According to PBE+D3(BJ), ZrSnS4 (P2/m) has an a-axis lattice constant of 5.705 Å, a b-axis length of 3.639 Å, a lattice constant c of 6.404 Å, a density of 4.227 g/cm³, a mean NN distance of 2.555 Å and a cell angle beta (conventional cell) of 91.96 °.
At the DFT (PBEsol) level, phosphorus substituting for silicon (P_Si) (next to 4 Si) in GeSi2 (P3m1) (site fraction 1/36) shows an a-axis lattice constant of 3.894 Å, a lattice constant c of 9.476 Å, an average bond length at the dopant site (4 nearest neighbors) of 2.356 Å and a volume change per atom of -0.481 %.
At the r2SCAN meta-GGA level, NaNCO (R3m) shows an a-axis lattice constant of 3.580 Å and a lattice constant c of 15.06 Å. When it is measured, a = 3.576, c = 15.1 Å.
At the DFT (PBE) level, La2PtAlSi2 (Imm2) shows an a-axis lattice constant of 4.253 Å, a b-axis length of 4.309 Å, a lattice constant c of 14.90 Å, a density of 6.763 g/cm³, a mean NN distance of 2.709 Å and a minimum interatomic distance of 2.426 Å.
At the DFT (PBE) level, Ga2Al3P2As3 (Imm2) shows an a-axis lattice constant of 3.992 Å, a b-axis length of 19.95 Å, a lattice constant c of 5.643 Å, a density of 3.748 g/cm³, a mean NN distance of 2.420 Å and a minimum interatomic distance of 2.395 Å.
According to rev-vdW-DF2, aluminum substituting for germanium (Al_Ge) in Ge2Ti2Te5 (P-3m1) (12.5% Al doping) has an a-axis lattice constant of 3.830 Å, a lattice constant c of 18.31 Å, an average bond length at the dopant site (6 nearest neighbors) of 3.023 Å and a volume change per atom of -0.157 %.
At the DFT (PBEsol) level, a two-dimensional crystal of MgNSe3 shows an a-axis lattice constant of 5.965 Å and a thickness between the outermost atoms of 3.300 Å.
At the r2SCAN meta-GGA level, N substituting for O (next to 4 Mg and 2 Zn) in Mg5ZnO6 (C2/m) (1 in 12) shows an a-axis lattice constant of 15.57 Å, a b-axis length of 2.967 Å, a lattice constant c of 5.177 Å, an average bond length at the dopant site (6 nearest neighbors) of 2.117 Å and a volume change per atom of 0.766 %.
According to r2SCAN+D3(BJ), W2Mo2S7Te (P3m1) has an a-axis lattice constant of 3.210 Å and a lattice constant c of 25.18 Å.
According to DFT (PBE), HfSn3O8 (P2/m) has an a-axis lattice constant of 4.846 Å, a b-axis length of 3.233 Å and a lattice constant c of 9.688 Å.
According to DFT (PBE), cadmium substituting for gallium (Cd_Ga) in GaAlSb2 (R3m) (site fraction 1/7) has an a-axis lattice constant of 4.406 Å, a lattice constant c of 21.73 Å, an average bond length at the dopant site (4 nearest neighbors) of 2.806 Å and a volume change per atom of 1.024 %.
At the DFT (PBEsol) level, carbon substituting for nitrogen (C_N) (site 2 of 2) in Ga2NAs (P3m1) (site fraction 1/8) shows an a-axis lattice constant of 3.555 Å, a lattice constant c of 12.03 Å, an average bond length at the dopant site (4 nearest neighbors) of 2.042 Å and a volume change per atom of -0.749 %.
According to r2SCAN+rVV10, antimony substituting for lead (Sb_Pb) in β-PbO (site fraction 1/16) has an a-axis lattice constant of 5.873 Å, a b-axis length of 5.480 Å, a lattice constant c of 4.698 Å, an average bond length at the dopant site (4 nearest neighbors) of 2.111 Å and a volume change per atom of -1.747 %.
According to DFT (PBE), zinc-blende SiGe (F-43m) has an a-axis lattice constant of 5.600 Å, a density of 3.810 g/cm³, a mean NN distance of 2.425 Å and an average distance d_avg from Ge to the 4 nearest atoms of 2.425 Å.
According to DFT (PBEsol), Zr2NC (R-3m) has an a-axis lattice constant of 3.264 Å, a lattice constant c of 16.00 Å, a density of 7.036 g/cm³, a mean NN distance of 2.305 Å and a minimum interatomic distance of 2.302 Å.
At the r2SCAN+D3(BJ) level, hexagonal GaTe shows an a-axis lattice constant of 4.068 Å, a lattice constant c of 16.98 Å, a density of 5.386 g/cm³, a mean NN distance of 2.545 Å and an average layer spacing d_avg of 8.488 Å. As measured, it has a = 4.02, c = 16.71 Å (hexagonal, layered). As measured, GaTe (monoclinic, C2/m) has a density of 5.44 g/cm³.
According to DFT (PBEsol), Cs2ScTlCl6 (Fm-3m) has an a-axis lattice constant of 10.93 Å, a density of 3.708 g/cm³, a mean NN distance of 2.800 Å and an average distance d_avg from Cs to the 12 nearest atoms of 3.872 Å.
According to DFT (PBE), selenium substituting for sulfur (Se_S) in a sheet of SnS2 (site fraction 1/24) has an a-axis lattice constant of 3.701 Å, a thickness between the outermost atoms of 3.156 Å, an average bond length at the dopant site (3 nearest neighbors) of 2.714 Å and a per-atom area change ΔA/A_0 of 0.366 %.
At the PBE+D3(BJ) level, PdNb2S3Se3 (Cm) shows an a-axis lattice constant of 11.99 Å, a b-axis length of 3.279 Å, a lattice constant c of 10.07 Å, a density of 5.819 g/cm³, a mean NN distance of 2.459 Å and a cell angle beta (conventional cell) of 115.6 °.
According to DFT (PBE), MnCo2Pd (P4mm) has an a-axis lattice constant of 2.747 Å, a lattice constant c of 6.828 Å, a density of 8.998 g/cm³, a mean NN distance of 2.509 Å and a minimum interatomic distance of 2.400 Å.
According to DFT (PBEsol), MgZn3S4 (P3m1) has an a-axis lattice constant of 3.833 Å and a lattice constant c of 12.60 Å.
At the DFT (PBE) level, indium substituting for germanium (In_Ge) (9-fold site) in Ta5Ge3 (Fmmm) (site fraction 1/12) shows an a-axis lattice constant of 9.480 Å, a b-axis length of 9.473 Å, a lattice constant c of 12.15 Å, an average bond length at the dopant site (9 nearest neighbors) of 2.757 Å and a volume change per atom of 1.451 %.
At the DFT (PBEsol) level, Nb4C3 (R-3m) shows an a-axis lattice constant of 3.121 Å, a lattice constant c of 30.41 Å, a density of 7.918 g/cm³, a mean NN distance of 2.180 Å and a minimum interatomic distance of 2.148 Å. As measured, it has a = 3.14, c = 30.1 Å (laitakarite type).
At the DFT (PBEsol) level, LaNi4Al (P-6m2) shows an a-axis lattice constant of 5.118 Å, a lattice constant c of 3.825 Å, a density of 7.669 g/cm³, a mean NN distance of 2.499 Å and an average distance d_avg from Al to the 6 nearest atoms of 2.432 Å.